With DFT (r2SCAN), we obtain for C segregating to the (21$\bar{3}$1) twin boundary of hexagonal close-packed Ru (energetically preferred interstitial position, 0.93 nm² of boundary area per solute atom) (remark: this method missed its lab check) an E$_{seg}$ relative to an interstitial site in bulk Ru (negative if bound) of -1.44 eV.